NiAs-type AlP, N(P) defect, site fraction 1/24; WC (remark: doubtful); average DOS within approximately ±0.4 eV of the Fermi level: 0.198 states/eV per atom
tetragonal CoPtNi2Al4 intermetallic (P4mm, tetragonal), (110) surface, t_film = 8.1 Å; r²SCAN; net magnetic moment μ: 0.1 μB/atom
rhombohedral IrRh2CoAl4 intermetallic (R-3m, rhombohedral), (10-10) surface, t_film = 6.0 Å; HSE06; calculated energy band gap: 0.0 eV
monoclinic scandium niobium oxide (ScNbO4) (C2/m, monoclinic), Cd(Sc) defect, site fraction 1/6; HSE06; a-axis lattice constant: 13.02 angstrom; lattice constant b: 3.884 angstrom; c-axis lattice parameter: 6.882 angstrom; mean distance between the dopant and its 6 nearest neighbours: 2.294 angstrom; atomic volume change ΔΩ/Ω0: 1.884 %
hexagonal SrMgAl4 intermetallic (P6/mmm, hexagonal), (10-10) surface, t_film = 12.0 Å; optB88-vdW (remark: doubtful); average DOS within approximately ±0.2 eV of the Fermi level: 0.406 states/eV per atom
monazite-type BiPO4 (P21/c), Mo substituting for P, 1 in 4; PBEsol+SOC; total magnetization of the cell: 0.974 μ_B; maximum site-projected spin moment: 0.710 μ_B; maximum absolute site-resolved orbital moment m_orb: 0.024 μ_B
trigonal W3VS5Se3 (P3m1, trigonal), Va(Se)^{0} defect (site 3 of 3), 36-site supercell; rVV10; average DOS within approximately ±0.4 eV of the Fermi level: 0.174 states/eV per atom; spin polarisation near the Fermi level: -25.40 %; total magnetization of the cell: 2.662 μ_B; maximum site-projected spin moment: 0.807 μ_B
orthorhombic gold fluoride (AuF2) (Cmce, orthorhombic), 2D form, N = 4 layers; PBEsol+D3; E_vac − EF: 6.3 eV
SnGe15 (Amm2), neutral Ge vacancy (site 4 of 11), 32-atom cell, Sn-rich; PBEsol (remark: doubtful); energy of formation: 2.2 eV
cubic lanthanum indium nitride (La6In2N) (Fm-3m, cubic), (111) surface, t_film = 17.5 Å; r²SCAN; ⟨dNN⟩: 2.749 angstrom; slab thickness between the outermost nuclei: 14.87 angstrom; minimum interatomic distance: 2.503 angstrom
rhombohedral palladium gold silicide (Pd2AuSi4) (R-3m, rhombohedral), v(Pd)^{0} defect, 28-site supercell; AM05; average DOS within approximately ±0.4 eV of the Fermi level: 0.329 states/eV per atom
tetragonal Zr2InAl intermetallic (I-4m2, tetragonal), (100) surface, t_film = 8.3 Å; HSE12s; calculated energy band gap: 0.0 eV